Computed values

Calculations on the (100) face of FeB-type hafnium monosilicide [Pnma] (13.8 Å thick film) with r2SCAN yield a work function of 2.7 eV.

Calculations on a (100)-oriented film of titanium niobium oxide TiNbO₄ (thickness ≈ 13 Å, indexed as {110} in the underlying tetragonal cell) with PBEsol yield a work function of 4.8 eV.

With WC, we obtain for a (110)-oriented film of cobalt disilicide (CoSi₂) (ca. 11 Å thick) a work function of 4.8 eV.

Calculations on the (010) face of CuAl₃ intermetallic [C2/m] (7.0 Å thick film) with PBE yield a work function of 4.0 eV.

Calculations on the (100) surface of Nb2CTe [Imm2] (8.0 Å film) with PBEsol yield a work function of 4.4 eV.

With PBEsol, we obtain for the (10-10) surface of Nb2CN [P-3m1] (10.4 Å film) a work function of 3.6 eV.

Calculations on the (0001) face of TaCo₃ intermetallic [R3̄m] (16.4 Å thick film) with PBEsol yield a work function of 5.0 eV.

Calculations on an arsenic-for-oxygen substitution in a sheet of tin monoxide (SnO) (25% As doping) with r2SCAN (remark: doubtful) yield a work function of 3.8 eV.

With r2SCAN+rVV10, we obtain for a 2D sheet of tantalum titanium selenide TaTi₂Se₆ [C2/m] (2L) a work function of 5.2 eV.

With PBEsol, we obtain for a (010)-oriented film of BeNi₃Al₂ intermetallic (t_film ≈ 12 Å, surface ∥ parent {110}_cubic) a work function of 4.7 eV.

With PBEsol, we obtain for the (111) face of LaIn₃ intermetallic [Pm3̄m] (5.4 Å thick film) a work function of 3.5 eV.

Calculations on a (100)-oriented film of hafnium titanium silicide HfTiSi₂ (ca. 7 Å thick, in the ordered crystal's own setting, outermost Ti sites occupied by Ta) with r2SCAN+rVV10 yield a work function of 4.0 eV.

Calculations on the (010) face of zirconium titanium iron hydride ZrTiFe₂H₂ [Amm2] (6.0 Å thick film) with PBE yield a work function of 3.5 eV.

Calculations on the (101̄0) face of titanium tantalum nitride TiTaN₂ [P3̄m1] (12.7 Å thick film) with r2SCAN+SOC yield a work function of 4.2 eV.

Calculations on the (100) face of TiGeSi [C2/c] (6.4 Å thick film) with r2SCAN yield a work function of 4.3 eV.

Calculations on the (110) surface of Fe2PtNi3 [P4/mmm] (5.4 Å film) with WC yield a work function of 4.6 eV.